Simulation summary

Crystal & Case & Method & Remark & Result \\
\hline
amorphous InZnO_x (In/Zn = 1/5) & O atom (bonded to 4 Zn; 2.55 Å from the defect) at an O vacancy with one H 2.7 Å away (charge -1; as H on metal; the missing O was bonded to 4 Zn; the metals nearest to the vacant site are Zn at 1.6 Å, Zn at 1.7 Å, Zn at 1.7 Å, Zn at 2.8 Å and Zn at 3.1 Å) & r²SCAN & not checked against measurements; a learned potential made the glass; metals trap two of the electrons, and in HSE06 such forms are almost never as stable as charge +1; without the cell's charged background, about 0.2 eV higher per unit of positive charge; with the core hole its sign may differ & initial-state O 1s binding-energy shift (relative to its element's mean in the defect-free film) 0.35 eV; initial-state O 1s binding-energy shift (relative to the same atom without the defect) 0.02 eV \\
the reaction OH* → H* + O* on Al-terminated NiAl(100) & - & RPBE//rev-vdW-DF2 & - & activation barrier from the adsorbed reactant 0.82 eV \\